DFT results

Within r²SCAN, an O atom (bonded to 2 In, 1 Ga and 1 Zn; 3.27 Å from the defect) at interstitial H (charge -1; as a hydroxyl; nearest metals Ga at 2.6 Å, Ga at 2.6 Å, Zn at 3.1 Å, Zn at 3.1 Å and Zn at 3.2 Å) in amorphous InGaZnO4 cooled from the melt at 3 K/ps (remark: not checked against measurements; a learned potential made the glass; metals trap two of the electrons, and in HSE06 such forms are almost never as stable as charge +1; includes a lasting rearrangement of the glass; without the cell's charged background, about 0.2 eV higher per unit of positive charge; with the core hole its sign may differ) is found to have an initial-state chemical shift of the O 1s binding energy from its mean in the defect-free film of -0.39 eV and an initial-state O 1s core-level binding energy shift relative to the same atom in the defect-free structure of 0.02 eV.